{"formula": "bare Si(001) slab with the (2×1) reconstruction", "case": "band of the Si-P stretch of PH2 bonded to Si (mixed with the motion of the slab's own bonds; one mode per cell) at the reacting site after the step PH3(g) → PH2* + H* (at the two atoms of one dimer (bare Si and bare Si)), slab model with a cell area of 2.4 nm²", "xc": "rev-vdW-DF2", "remark": "not checked against measurements; the product may have lower forms", "surface-normal component of the infrared intensity per cell [km/mol]": 2.0}
{"formula": "hydroxylated α-cristobalite SiO2(101) (single silanols, 4.9 OH/nm²)", "case": "band of the bend of OH bonded to Al and Si (one mode per cell) at the reacting site after the step O-SiMe3* + Al2Me6 → O-Al2Me5* + SiMe4 (earlier: SiMe3(NMe2) binds at O-H and loses NMe2 as HNMe2), slab model with a cell area of 1.6 nm²", "xc": "DFT-PBEsol", "remark": "not checked against measurements; the product may have lower forms", "surface-normal component of the infrared intensity per cell [km/mol]": 110}